First-principles data

compound; symmetry; functional; result
YGaO3; C2/c; r²SCAN; "mean Bader charge on yttrium atoms 2.26 e; mean Bader charge on gallium atoms 1.92 e; mean Bader charge on oxygen atoms -1.39 e"
AmMg3P3; P63/mmc; r²SCAN; "mean Bader charge on americium atoms 1.48 e; mean Bader charge on magnesium atoms 1.62 e; mean Bader charge on phosphorus atoms -2.11 e"
monoclinic C5H10ClN3; P2_1/c; r2SCAN+rVV10; "mean Bader charge on carbon atoms 0.44 e; mean Bader charge on hydrogen atoms 0.24 e; mean Bader charge on nitrogen atoms -1.28 e; mean Bader charge on chlorine atoms -0.77 e"
SrIr4Si2; P42/mnm; r²SCAN; "mean Bader charge on strontium atoms 1.35 e; mean Bader charge on iridium atoms -0.73 e; mean Bader charge on silicon atoms 0.78 e"
tetragonal Co2FeCr; P4/mmm; r²SCAN; "mean Bader charge on chromium atoms 0.67 e; mean Bader charge on iron atoms 0.05 e; mean Bader charge on cobalt atoms -0.36 e"
Ca3Au4In2; C2/m; r²SCAN; "mean Bader charge on calcium atoms 1.44 e; mean Bader charge on gold atoms -1.15 e; mean Bader charge on indium atoms 0.14 e"
Y3BiS2; P-3m1; r²SCAN; "mean Bader charge on yttrium atoms 1.70 e; mean Bader charge on bismuth atoms -1.66 e; mean Bader charge on sulfur atoms -1.72 e"
CaSc3Ag4; P4/mmm; r²SCAN; "mean Bader charge on calcium atoms 1.33 e; mean Bader charge on scandium atoms 1.52 e; mean Bader charge on silver atoms -1.48 e"
C2H6N4S; P-1; r2SCAN+rVV10; "mean Bader charge on carbon atoms 1.19 e; mean Bader charge on hydrogen atoms 0.48 e; mean Bader charge on nitrogen atoms -1.33 e; mean Bader charge on sulfur atoms 0.07 e"
YbCu2; P63/mmc; r²SCAN; "mean Bader charge on ytterbium atoms 1.21 e; mean Bader charge on copper atoms -0.61 e"
TaIrAl2; P4/mmm; r²SCAN; "mean Bader charge on tantalum atoms -0.28 e; mean Bader charge on iridium atoms -2.76 e; mean Bader charge on aluminum atoms 1.52 e"
rhombohedral LuK3Cl6; R-3; r2SCAN+rVV10; "mean Bader charge on potassium atoms 0.87 e; mean Bader charge on lutetium atoms 2.14 e; mean Bader charge on chlorine atoms -0.79 e"